Computed values

1. CsRbC2O2 (Cmcm): r2SCAN (remark: doubtful: the cell and its end members may not have kept one structure) energy relative to the composition-weighted average of CsCO and RbCO in their I4/mmm forms 8.396 meV atom⁻¹